compound	symmetry	functional	E$_b$ (hydrogenic donor) [meV]	effective Bohr radius of a hydrogenic donor [angstrom]	ε$_{static}$ (point-charge screening)
cadmium metagermanate perovskite	-	r²SCAN	9.83	38.1	19.3
Pb4Ho3LuO14	R-3m	r²SCAN	11.2	29.8	21.6
Tl$_2$Mg$_2$S$_3$	R$\bar{3}$m, no. 166	PBEsol	25.9	15.3	17.8
NaLu2CuSe4	P2/m	r2SCAN+rVV10	43.5	12.7	13.1